First-principles data

With r2SCAN, we obtain for an In atom (neighbours O at 2.08, 2.11, 2.12, 2.19 and 2.27 Å; nearest metal Ga at 2.93 Å; 5.14 Å from the defect) at an O vacancy (charge +1; the missing O was bonded to 1 In, 2 Ga and 1 Zn; nearest metals Ga at 2.0 Å, In at 2.4 Å, Ga at 2.5 Å, Ga at 2.8 Å and Zn at 2.9 Å) in amorphous InGaZnO₄ (remark: a learned potential made the glass; it may ionize in a larger cell; this form is never the stable one in HSE06) a net s spin on the atom (in its PAW sphere) of 0.005 electrons, a net p spin on the atom (in its PAW sphere) of 0.003 electrons and a net d spin on the atom (in its PAW sphere) of 0.001 electrons.